AlN (P63mc), wurtzite structure, in shear on (0001) along [2-1-10], other stresses relaxed
functional: RPBE
remark: the same calculation in r2SCAN missed its lab check
ideal shear strength (ISS) taken as the first peak in true stress: 18.2 GPa